When Pd₃In (#69) is calculated with DFT-r2SCAN, the density of states within about 0.4 eV of the Fermi level is 0.504 states/eV per atom, the shear modulus (Hill average) is 49.04 GPa, the Young's modulus (Hill average) is 133.7 GPa, the Poisson's ratio (Hill average) is 0.363, the longitudinal speed of sound in a polycrystal is 4.505 km/s and the transverse speed of sound in a polycrystal is 2.091 km/s. We ran r2SCAN+SOC on a Pb atom occupying a Ta lattice site (PbTa) in HfTiTa₂Ge₂ (#107) (1 in 10) (remark: doubtful: it includes the strain energy of another functional's geometry) and found that its substitution energy is 2.92 eV. We ran DFT-PBEsol on a (110) thin film of Ca₂PdAu (about 10 Å thick, with Mg for the outermost Ca) (remark: doubtful) and found that its density of states within about 0.2 eV of the Fermi level is 0.399 states/eV per atom. We ran DFT-HSE06 on the (11-20) surface of AgAuPdSn (P3m1) (9.2 Å film) and found that its work function is 4.43 eV. We ran PET-OMAD-S (machine-learned potential) on a Ga atom occupying a Ti lattice site (GaTi) in NiAs-type TiSe (#194) (1 in 18) and found that its substitution energy is 2.57 eV. We ran DFT-PBEsol on Sc₃RuGa₂Al₃ (#189) and found that its lowest optical phonon at the zone centre (negative if imaginary) is 134.5 cm⁻¹. We ran DFT-PBEsol on Sr₂MgAg₃Bi₄ (#21) and found that its density of states within about 0.4 eV of the Fermi level is 0.187 states/eV per atom. When AuCrTe₂ (#166) is calculated with DFT-r2SCAN, the formation energy is -0.27 eV/atom. When Ca₂MgS₃ (#164) is calculated with r2SCAN+rVV10, the volume is 21.0 Å³/atom. When a neutral Sc-on-Ir antisite (ScIr) in Sc₅Ir₃ (#193) (32-atom cell) is calculated with DFT-PBEsol, the density of states within about 0.4 eV of the Fermi level is 0.893 states/eV per atom. When a Pb atom occupying an Ag lattice site (PbAg) in CaYAgCu (#216) (1 in 8) is calculated with r2SCAN+rVV10+SOC, the density of states within about 0.4 eV of the Fermi level is 0.630 states/eV per atom. We ran optB86b-vdW on Ge substituting for Sb in Ba2ScSbO6 (Fm-3m) (1 in 4) (remark: doubtful: it includes the strain energy of another functional's geometry) and found that its substitution energy is 1.56 eV. When the RhNbO₄ (001) surface (#13) (10.2 Å film) is calculated with DFT-PBEsol, the surface energy is 1.53 J/m2. When In₇GaSe₇S (#6) is calculated with r2SCAN+D3(BJ), the lattice constant a is 6.879 Å, the lattice constant b is 3.966 Å and the lattice constant c is 16.73 Å. When Ba6HfZr3O14 (Amm2) is calculated with DFT-r2SCAN, the mean distance from Zr to its 6 nearest neighbours is 2.104 Å. We ran r2SCAN+D3(BJ)-ATM on Sc₄AsSbBi₂ (#10) and found that its density of states within about 0.4 eV of the Fermi level is 0.195 states/eV per atom. We ran DFT-HSE06 on CaMg₅Cu₂ (#71) (remark: doubtful: it includes the strain energy of another functional's geometry) and found that its formation energy is -0.06 eV/atom. We ran r2SCAN+rVV10 on Co₃NiSe₇S (#8) and found that its mean distance from Se to its 3 nearest neighbours is 2.359 Å and its mean distance from S to its 3 nearest neighbours is 2.240 Å. When Y₈Sb₃PTe₄ (#166) is calculated with DFT-r2SCAN, the density of states within about 0.4 eV of the Fermi level is 0.389 states/eV per atom. We ran DFT-r2SCAN on a neutral O vacancy (VO) (next to 1 Ta and 2 Ti) in TiTaO₄ (#14) (36-atom cell, from the pure elements) and found that its formation energy is 6.71 eV. When a Cd atom occupying a Ga lattice site (CdGa) (site 1 of 2) in BaGa₄O₇ (#31) (1 in 16) is calculated with HSEsol, the computed widest gap near the Fermi level is 2.643 eV, the computed gap between filled and empty levels is 1.662 eV, the net spin moment of the cell is 1 μB and the largest spin moment on one atom is 0.707 μB. When Ru₂PtNiAl₄ (#99) is calculated with DFT-PBEsol (remark: without LO-TO splitting), the highest zone-center phonon is 380 cm-1. When a neutral Ag vacancy (VAg) (site 2 of 4) in Ag₅In₂Sn (#47) (32-atom cell) is calculated with DFT-PBEsol (remark: doubtful: the k-mesh, or the interpolation on it, may be too coarse), the density of states within about 0.4 eV of the Fermi level is 0.332 states/eV per atom. We ran TASK on a Br atom occupying a S lattice site (BrS) in MgAg₂TiS₄ (#82) (1 in 16) and found that its net spin moment of the cell is 1 μB and its largest spin moment on one atom is 0.977 μB. When the SrMgZn (112̄0) surface (#187) (7.2 Å film) is calculated with DFT-HSE06, the computed band gap is 0.00 eV. When the (10-10) surface of Al3AsSb2 (P63mc) (7.3 Å film) is calculated with DFT (LDA), the ionization potential is 5.04 eV. When the Mo₂Rh₂Pt₅ (100) surface (#12) (12.4 Å film) is calculated with DFT-HSE06, the computed band gap is 0.00 eV. We ran TASK on Ca₄GeS₅ (#79) (remark: doubtful) and found that its electron effective mass is 0.47 m_e. We ran vdW-DF3-opt1 on the (100) surface of YOs2Si2 (I4/mmm) (8.2 Å film) and found that its density of states within about 0.2 eV of the Fermi level is 0.843 states/eV per atom. When a neutral interstitial H atom (Hᵢ) in PdAl₆Ge₂ (#157) (27-atom cell) is calculated with DFT-HSE06, the density of states within about 0.4 eV of the Fermi level is 0.242 states/eV per atom. We ran DFT-HSE06 on CsTl₃K₄S₄ (#6) and found that its computed band gap is 2.25 eV. When BaCaGa (#129) is calculated with vdW-DF3-opt2, the density of states within about 0.2 eV of the Fermi level is 1.709 states/eV per atom.